First-principles data

Hg<sub>2</sub>K<sub>2</sub>Br<sub>5</sub> (space group C2/m) was studied in r2SCAN+rVV10, where its avg. Bader charge (K) equals 0.86 e, its avg. Bader charge (Hg) equals 0.55 e and its avg. Bader charge (Br) equals -0.56 e.